Computed values

Formula & Symmetry & Method & Vibrational Helmholtz free energy at 50 K [meV atom⁻¹] & Vibrational Helmholtz free energy at 100 K [meV atom⁻¹] & Vibrational Helmholtz free energy at 200 K [meV atom⁻¹] & Vibrational Helmholtz free energy at 298 K [meV atom⁻¹] & Vibrational Helmholtz free energy at 600 K [meV atom⁻¹] & Vibrational Helmholtz free energy at 1000 K [meV atom⁻¹] \\
\hline
CaNiSi$_2$O$_6$ clinopyroxene & - & r2SCAN+U & 87 & 86 & 80 & 67 & -3 & -149 \\
GdMoO4F & P21/c & r2SCAN & 65 & 63 & 51 & 32 & -64 & -247 \\
Al(IO$_3$)$_3$ & P6$_3$, hexagonal & r2SCAN & 70 & 68 & 58 & 40 & -50 & -223 \\
Al2WO6 & P42/mnm & r2SCAN & 84 & 83 & 78 & 67 & 1 & -139 \\
AuCrSe$_4$ & P2/m, monoclinic & r2SCAN & 29 & 24 & 3 & -28 & -169 & -415 \\
SnS2 & R-3m & r2SCAN+rVV10 & 39 & 36 & 21 & -5 & -124 & -341 \\
C$_4$H$_4$Li$_2$O$_6$ & Cc, monoclinic & r2SCAN+rVV10 & 168 & 167 & 162 & 153 & 102 & -8 \\
Ca$_9$O$_2$F$_{14}$ & P$\bar{3}$, trigonal & r2SCAN & 48 & 47 & 36 & 16 & -85 & -277 \\